Simulation summary

* CH₄ in #15, pressure: 4 GPa: r2SCAN+D3(BJ) (remark: without LO-TO splitting) highest phonon wavenumber at q = 0 (without LO–TO splitting) 3220 cm^-1